amorphous ZrO2 on amorphous Al2O3, Zr atom (bonded to 5 O at 2.01 to 2.12 Å; 3.6 Å from the defect's centre; 0.8 Å into the amorphous ZrO2 from the interface) at an O vacancy (charge +2; 4.1 Å into the amorphous ZrO2 from the interface) in a stack | DFT-HSE06 (remark: one small model of the interface; includes a wider rearrangement of the stack) | q_IAO(Zr) in the ground state: 1.71 e